First-principles data

F6 Ho1 Li1 Rb2 (Fm-3m) / SevenNet-l3i5 (machine-learned potential) / formation energy from the elements -3.4 eV per atom
Ag1 H4 N1 Te4 W1 (I-4) / MACE-MPA-0+D3(BJ) (machine-learned potential) / formation energy from the elements -0.1 eV per atom
Al1 Bi1 Se1 (Cmc21) / DFT (r2SCAN) / formation energy from the elements -0.5 eV per atom
K2Ru4As3P (Amm2) / LAK (remark: doubtful: it includes the strain energy of another functional's geometry) / formation energy from the elements -0.6 eV per atom
O6 Sb2 Te1 (Aea2) / MACE-MPA-0+D3(BJ) (machine-learned potential) / formation energy from the elements -1.4 eV per atom
S2 Se2 Sn3 Te2 (P3m1) / r2SCAN+D3(BJ) / formation energy from the elements -0.3 eV per atom
AuCu2Sn4 (C2/m) / DFT-PBEsol / formation energy from the elements -0.1 eV per atom
Ni2Se3S (C2/m), C2/m order with 29% unlike pairs / BEEF-vdW (remark: doubtful: it includes the strain energy of another functional's geometry) / formation energy from the elements -0.2 eV per atom
Al2 Bi3 O9 Ti1 (P-3m1) / DFT (r2SCAN) / formation energy from the elements -2.2 eV per atom
Ir1 Ni3 Y2 (R-3m) / DFT-PBEsol / formation energy from the elements -0.6 eV per atom
Ga6P2AsSb3 (P3m1) / hybrid DFT (HSE06) (remark: doubtful: it includes the strain energy of another functional's geometry) / formation energy from the elements -0.3 eV per atom
BaScAgTe3 (Cmcm) / rVV10 (remark: doubtful: it includes the strain energy of another functional's geometry) / formation energy from the elements -1.1 eV per atom
SrSiF6 (R-3) / DFT (r2SCAN) / formation energy from the elements -3.7 eV per atom
Ni3 Pt4 Si4 V1 (Pm) / SevenNet-0 (machine-learned potential) / formation energy from the elements -0.6 eV per atom
Ga1 O2 Sb1 Se1 (P4mm) / hybrid DFT (HSE06) / formation energy from the elements -1.1 eV per atom
Al3 Mn4 Ta1 (P4/mmm) / DFT-PBEsol / formation energy from the elements -0.2 eV per atom
C1 Cu6 Hf2 (Fm-3m) / vdW-DF-cx (remark: doubtful: it includes the strain energy of another functional's geometry) / formation energy from the elements 0.3 eV per atom
Ag2 Al1 Sb1 Se4 (Ama2) / WC (remark: doubtful: it includes the strain energy of another functional's geometry) / formation energy from the elements -0.2 eV per atom
V3Nb3Ge2Si (P-62m), spins ferromagnetic / LAK (remark: doubtful: it includes the strain energy of another functional's geometry) / formation energy from the elements -0.6 eV per atom
As5 B2 In3 (Imm2) / DFT (r2SCAN) / formation energy from the elements 0.0 eV per atom
Co1 Ni1 Zr2 (Amm2) / PET-OMat-S (machine-learned potential) / formation energy from the elements -0.4 eV per atom
Ge3 Mg1 S2 Se2 (R-3m) / DFT (r2SCAN) / formation energy from the elements -0.5 eV per atom
Mo5 Sc1 (C2/m) / MACE-MPA-0 (machine-learned potential) / formation energy from the elements 0.0 eV per atom
Mo1 Ta3 W2 (Cmmm) / DFT (r2SCAN) (remark: doubtful: it includes the strain energy of another functional's geometry) / formation energy from the elements -0.1 eV per atom
Ge1 Pt1 Si1 (I-4) / LAK (remark: doubtful: it includes the strain energy of another functional's geometry) / formation energy from the elements -0.3 eV per atom
Ga3 N6 Sc2 Y1 (Cm) / PET-MAD-S 1.6 (machine-learned potential) / formation energy from the elements -1.1 eV per atom
As2 Ca3 Cu3 Sb1 (P-62m) / LAK (remark: doubtful: it includes the strain energy of another functional's geometry) / formation energy from the elements -0.7 eV per atom
Ga1 Hg2 Na1 O4 (I-42m) / DFT-PBEsol / formation energy from the elements -1.1 eV per atom
V2Al (I4/mcm) / hybrid DFT (HSE06) (remark: doubtful) / formation energy from the elements 0.0 eV per atom
LuInSe2 (R-3m) / DFT-PBEsol / formation energy from the elements -1.2 eV per atom
Cd1 Ge1 S2 (P4/mmm) / DFT (r2SCAN) / formation energy from the elements -0.4 eV per atom
Sr3Tl (P4/mmm) / PET-OMat-S (machine-learned potential) / formation energy from the elements -0.2 eV per atom